Simulation summary

[DFT (PBEsol)] hexagonal V₂FePt₆ (space group P-62m, no. 189), neutral platinum-on-vanadium antisite defect, 27-atom host supercell, chemical potentials taken from the elemental phases (remark: not the ground state): defect formation enthalpy ΔHf = 1.2 eV
[r²SCAN+rVV10] monoclinic K₂CaSn₂S₄ (space group C2/m, no. 12), neutral vacancy on the sulfur sublattice (5-fold site), 27-atom host supercell, chemical potentials taken from the elemental phases (remark: doubtful: it includes the strain energy of another functional's geometry): defect formation enthalpy ΔHf = 3.1 eV
[hybrid DFT (HSE06)] cubic CuAl₇ (space group Fm-3m, no. 225), neutral copper-on-aluminum antisite defect (next to 10 Al and 2 Cu), 64-site supercell, μ_Al at the Al-rich limit (remark: doubtful: it includes the strain energy of another functional's geometry): defect formation enthalpy ΔHf = -0.1 eV
[hybrid DFT (HSE06)] orthorhombic Sr₄PtPd₅P₆ (space group Immm, no. 71), neutral phosphorus self-interstitial, 32-atom host supercell, chemical potentials taken from the elemental phases (remark: doubtful: it includes the strain energy of another functional's geometry): defect formation enthalpy ΔHf = 2.5 eV
[r²SCAN+D3(BJ)] orthorhombic BeZnS₂ (space group Pna2₁, no. 33), neutral vacancy on the beryllium sublattice, 32-atom host supercell, chemical potentials taken from the elemental phases: defect formation enthalpy ΔHf = 5.2 eV
[DFT (r2SCAN)] monoclinic Li₂YBiTe₄ (space group P2/m, no. 10), neutral lithium-on-tellurium antisite defect (next to 2 Bi, 3 Li and 1 Y), 32-atom host supercell, chemical potentials taken from the elemental phases: defect formation enthalpy ΔHf = 1.6 eV
[SevenNet-0 (machine-learned potential)] monoclinic Ag₃In₂GaSe₆ (space group C2, no. 5), neutral vacancy on the selenium sublattice (site 4 of 6), 24-atom host supercell, chemical potentials taken from the elemental phases: defect formation enthalpy ΔHf = 2.0 eV
[optPBE-vdW] triclinic Ca₃Au₈Sn₃ (space group P-1, no. 2), neutral vacancy on the calcium sublattice (next to 12 Au and 4 Sn), 28-atom host supercell, chemical potentials taken from the elemental phases (remark: doubtful: it includes the strain energy of another functional's geometry): defect formation enthalpy ΔHf = 2.8 eV
[DFT (r2SCAN)] tetragonal Rh₃Ni₃Cu₂Al₈ (space group P4/mmm, no. 123), neutral copper-on-rhodium antisite defect (site 1 of 3), 32-atom host supercell, chemical potentials taken from the elemental phases: defect formation enthalpy ΔHf = 1.5 eV
[PET-OMAD-S (machine-learned potential)] monoclinic Cd₈S₃Se₃Te₂ (space group Pm, no. 6), neutral vacancy on the selenium sublattice (site 1 of 2), 32-atom host supercell, chemical potentials taken from the elemental phases: defect formation enthalpy ΔHf = 2.6 eV
[r²SCAN+SOC] AlSnS2 (space group R-3m), neutral Al-on-Sn antisite, 28-atom cell, from the pure elements (remark: doubtful: it includes the strain energy of another functional's geometry): defect formation enthalpy ΔHf = 0.1 eV
[hybrid DFT (HSE06)] orthorhombic In₇GaSb₈ (space group Pmm2, no. 25), neutral vacancy on the antimony sublattice (site 2 of 6), 32-atom host supercell, chemical potentials taken from the elemental phases (remark: doubtful: it includes the strain energy of another functional's geometry): defect formation enthalpy ΔHf = 2.8 eV
[DFT (PBEsol)] hexagonal CaLa₃Te₄ (space group P6₃/mmc, no. 194), neutral lanthanum self-interstitial, 64-atom host supercell, chemical potentials taken from the elemental phases (remark: doubtful): defect formation enthalpy ΔHf = 1.9 eV
[DFT (PBEsol)] hexagonal InAlS₃ (space group P6₃/mmc, no. 194), neutral indium self-interstitial, 30-atom host supercell, chemical potentials taken from the elemental phases: defect formation enthalpy ΔHf = 2.2 eV
[r²SCAN+SOC] tetragonal La₂Pt₃NiSi₄ (space group P-4m2, no. 115), neutral vacancy on the platinum sublattice (4-fold site), 30-atom host supercell, chemical potentials taken from the elemental phases (remark: doubtful: it includes the strain energy of another functional's geometry): defect formation enthalpy ΔHf = 2.7 eV
[DFT (r2SCAN)] monoclinic Sc₅NCl₈ (space group C2/m, no. 12), neutral vacancy on the scandium sublattice (6-fold site), 28-atom host supercell, chemical potentials taken from the elemental phases (remark: doubtful): defect formation enthalpy ΔHf = 1.8 eV